DFT results

crystal & symmetry & functional & ρ [g cm⁻³] & energy relative to competing phases [meV/atom] & cohesive energy [eV per atom] & density of states at the Fermi level [per eV per atom] \\
\hline
tetragonal CaCu$_{6}$Ge$_{2}$ & P4/mmm & r2SCAN & 7.10 & 48 & 3.87 & 0.28 \\